formula & space group & system & theory & remark & result \\
\hline
ordered InP0.4Sb0.6 & Imm2 & uniaxially strained by +2% along [010] & r2SCAN meta-GGA & - & longest distance from P to its first shell of neighbours 2.626 Å; mean transverse strain -0.519 % \\
Al3P2As & Imm2 & +2.4% equibiaxial strain in (001) & DFT-LDA & - & longest distance from P to its first shell of neighbours 2.386 Å; strain normal to the (001) plane -2.570 % \\
K2MnPI & Ima2 & +1% equibiaxial strain in (100) & DFT (PBE) & not the ground state & longest distance from P to its first shell of neighbours 2.368 Å; strain normal to the (100) plane -0.621 % \\
α-WP2 & - & -1% equibiaxial strain in (100) & DFT (PBEsol) & - & longest distance from P to its first shell of neighbours 2.768 Å; strain normal to the (100) plane 0.649 % \\